Simulation summary

| Formula | Space group | Case | Method | Result |
|---|---|---|---|---|
| hcp Ru | P63/mmc | +3% biaxial strain in the (10-10) plane, other dimensions held | EAM (force field) | strain energy 28.35 meV atom⁻¹; average in-plane stress (tensile positive) 14.83 GPa |
| SrBaTi2O6 | #123 | biaxial ε∥ = +1%, (001) plane | r2SCAN+D3(BJ) | strain energy 2.830 meV atom⁻¹; average in-plane stress (tensile positive) 3.640 GPa |
| t-Te | - | uniaxial ε_[1-100] = -4.5%, ε⊥ = 0 | PET-OMat-S+D3(BJ) (machine-learned potential) | strain energy 9.961 meV atom⁻¹; uniaxial stress σ (positive in tension) -2.255 GPa |
| AgCuIn2Se2S2 | #81 | biaxial ε∥ = -1.6%, (100) plane | PET-MAD-S 1.6 (machine-learned potential) | strain energy 1.648 meV atom⁻¹; average in-plane stress (tensile positive) -0.725 GPa |